Simulation summary

- Cr5Nb2W2O18 [P42nm]: r²SCAN+U shear modulus 110 GPa, Young's modulus 285 GPa
- kagome FeSn [P6/mmm]: r²SCAN shear modulus 52 GPa, Young's modulus 133 GPa
- ZrTi2Co [Cmcm]: r²SCAN shear modulus 40 GPa, Young's modulus 107 GPa
- Sr2TiReO6 [Fm-3m]: r²SCAN+U shear modulus 105 GPa, Young's modulus 266 GPa
- CuBe2GaTe4 [I-4]: r²SCAN shear modulus 35 GPa, Young's modulus 87 GPa
- Mn2VI6 [Pnnm]: r²SCAN+U+rVV10 shear modulus 13 GPa, Young's modulus 34 GPa
- CaLuV2O6 [P21]: r²SCAN+U shear modulus 100 GPa, Young's modulus 256 GPa
- MoTcP2 [P63/mmc]: r²SCAN shear modulus 127 GPa, Young's modulus 323 GPa
- calcium orthosilicate [P4/mmm]: r²SCAN shear modulus 117 GPa, Young's modulus 288 GPa; vs lab value: Ca2SiO4 (phase not stated): Young's modulus = 140 GPa
- FeIr [P4/nmm]: r²SCAN shear modulus 118 GPa, Young's modulus 304 GPa
- TiFeNiAl [F-43m]: r²SCAN shear modulus 98 GPa, Young's modulus 247 GPa
- HgAsO3 [P-31m]: r²SCAN+rVV10 shear modulus 24 GPa, Young's modulus 66 GPa
- ZnMn6O7 [R3]: r²SCAN+U shear modulus 28 GPa, Young's modulus 78 GPa
- Cu2CdMn3O8 [P4332]: r²SCAN+rVV10 shear modulus 61 GPa, Young's modulus 163 GPa
- Co6NiPt [Fm-3m]: r²SCAN shear modulus 90 GPa, Young's modulus 235 GPa
- Hf3Fe2Rh3Sn3 [Imm2]: r²SCAN shear modulus 67 GPa, Young's modulus 176 GPa